Calculations on the neutral point defect Ag_i in monoclinic Ag2Te3Mo3O16 in C2, #5 (24-site supercell, all Δμ = 0 relative to the elemental phases) with LDA (remark: doubtful: it includes the strain energy of another functional's geometry) yield a formation energy of 1.35 eV.
With WC, we obtain for the neutral point defect V_Mg (site 4 of 5) in tetragonal Mg14AgIn in P4/mmm, #123 (32-site supercell, all Δμ = 0 relative to the elemental phases) (remark: doubtful: it includes the strain energy of another functional's geometry) a formation energy of 1.03 eV.
With SOGGA, we obtain for the neutral point defect Ag_Au (next to 6 Ag, 4 Au and 2 Ga) in monoclinic Au5Ag6Ga in C2/m, #12 (36-site supercell, all Δμ = 0 relative to the elemental phases) (remark: doubtful: it includes the strain energy of another functional's geometry) a formation energy of 0.04 eV.
Calculations on the neutral point defect P_Al in hexagonal Na3Ca3AlP4 in P63mc, #186 (44-site supercell, all Δμ = 0 relative to the elemental phases) with LDA (remark: doubtful: it includes the strain energy of another functional's geometry) yield a formation energy of 2.28 eV.
With GGA-PBEsol, we obtain for a neutral O vacancy (site 1 of 2) in Pb2CoTeO6 in C2/m (30-atom cell, from the pure elements) a formation energy of 2.19 eV.
With HSE, we obtain for the neutral point defect V_O (next to 1 Ca and 1 Sn) in trigonal Ba3CaSn2O9 in P-3m1, #164 (30-site supercell, all Δμ = 0 relative to the elemental phases) (remark: doubtful: it includes the strain energy of another functional's geometry) a formation energy of -2.04 eV.
With PET-MAD-S 1.6 (machine-learned potential), we obtain for the neutral point defect H_i in tetragonal MoSi in P4/nmm, #129 (in the molybdenum-rich limit, using a cell of 32 atoms) a formation energy of 0.37 eV.
With r2SCAN+D3(BJ), we obtain for a neutral Se vacancy (site 8 of 10) in Ta2Nb2MoSe10 in R3m (45-atom cell, from the pure elements) a formation energy of 2.54 eV.
With revTPSS, we obtain for the neutral point defect V_S (site 1 of 6) in triclinic BaBS3 in P1, #1 (30-site supercell, all Δμ = 0 relative to the elemental phases) (remark: doubtful: it includes the strain energy of another functional's geometry) a formation energy of 2.06 eV.
With r2SCAN+rVV10, we obtain for the neutral point defect V_W (site 2 of 3) in tetragonal W5Mo3 in P4/mmm, #123 (in the molybdenum-rich limit, using a cell of 32 atoms) a formation energy of 3.75 eV.
Calculations on the neutral point defect C_i in hexagonal HfCr3Ge2 in P63/mmc, #194 (36-site supercell, all Δμ = 0 relative to the elemental phases) with PET-OMat-S (machine-learned potential) yield a formation energy of 0.25 eV.
With vdW-DF3-opt1, we obtain for the neutral point defect V_Pd (site 4 of 5) in tetragonal Sc3ZrPd12 in P4/mmm, #123 (32-site supercell, all Δμ = 0 relative to the elemental phases) (remark: doubtful: it includes the strain energy of another functional's geometry) a formation energy of 1.90 eV.